At the DFT (r2SCAN) level, neutral Mg_Y in D019 Mg₃Y (24-site supercell) shows a density of states within about 0.4 eV of the Fermi level of 0.661 states/eV per atom.
According to hybrid DFT (HSE06), a neutral Ta vacancy in LaTa2N4 [Cmcm] (42-atom cell) has a density of states within about 0.4 eV of the Fermi level of 0.035 states/eV per atom.
According to r2SCAN+rVV10, P substituting for Te (site 4 of 4) in Sn4AsTe7 [P-3m1] (1 in 21) has a density of states within about 0.4 eV of the Fermi level of 0.428 states/eV per atom.
At the DFT (LDA) level, a neutral V-on-Ir antisite in V6IrAl [Pm-3] (32-atom cell) shows a density of states within about 0.4 eV of the Fermi level of 0.990 states/eV per atom.
According to rev-vdW-DF2, neutral Ir_Ti in CaIrO₈Ti₂ [Cmmm] (24-site supercell) has a density of states within about 0.4 eV of the Fermi level of 0.416 states/eV per atom.
At the rVV10 level, Pt₂Se₆Ta [P-3m1] shows a density of states within about 0.4 eV of the Fermi level of 0.324 states/eV per atom.
At the DFT (PBEsol) level, Pd2Sn4Sb [R-3m] shows a density of states within about 0.4 eV of the Fermi level of 0.474 states/eV per atom.
At the hybrid DFT (HSE06) level, Al₅CoY [P4/mmm] shows a density of states within about 0.4 eV of the Fermi level of 0.241 states/eV per atom.
According to r2SCAN+D3(BJ)-ATM, Ta_Zr (15-fold site) in MgNZr₃ [Cmcm] (substitution level 1/18) has a density of states within about 0.4 eV of the Fermi level of 0.593 states/eV per atom.
At the DFT (PBEsol) level, Mg3YPd4 [P4/mmm] shows a density of states within about 0.4 eV of the Fermi level of 0.395 states/eV per atom.
At the HSE03 level, Mo₅Nb [C2/m] shows a density of states within about 0.4 eV of the Fermi level of 0.475 states/eV per atom.
At the DFT (r2SCAN) level, neutral Sc_Zn (next to 8 Sc, 3 Si and 3 Zn) in Sc₄SiZn₃ [R-3m] (32-site supercell) shows a density of states within about 0.4 eV of the Fermi level of 0.763 states/eV per atom.
At the hybrid DFT (HSE06) level, Ga₈La₂Ni [Cmmm] shows a density of states within about 0.4 eV of the Fermi level of 0.328 states/eV per atom.
According to DFT (r2SCAN), P substituting for Te in ScTeSe [Cmcm] (8.33% P) has a density of states within about 0.4 eV of the Fermi level of 0.202 states/eV per atom.
At the MS-B86bl level, Cd substituting for Au (9-fold site) in SrAu4Zn6 [P-6m2] (25% Cd) shows a density of states within about 0.4 eV of the Fermi level of 0.342 states/eV per atom.
According to DFT (PBEsol), NiPt3Pd8Tl4 [I4/mmm] has a density of states within about 0.4 eV of the Fermi level of 0.924 states/eV per atom, a spin polarisation near the Fermi level of -6.21 %, a largest spin moment on one atom of 0.228 μB and an energy of mixing from PtPd2Tl and NiPd2Tl in the P4/mmm structure of 3.789 meV/atom.